Q: What does r²SCAN give for the (0001) surface of Ba6Ca2ZnSe3O18 (space group P-3m1) (remark: may be polar)?
A: The surface energy is 1.3 J/m^2.